First-principles data

crystal  space group  theory  result
hexagonal C8Lu  P6/mmm  r²SCAN+rVV10  average DOS within approximately ±0.2 eV of the Fermi level 0.177 states/eV per atom
rhombohedral AgBa2  R-3m  DFT (r2SCAN)  atomic volume 52.2 Å^3/atom
Cd5ZnSe3STe2  Cm  DFT (PBEsol)  atomic volume 28.4 Å^3/atom
rhombohedral GaIn2N7Sc4  R3m  DFT (r2SCAN)  atomic volume 11.5 Å^3/atom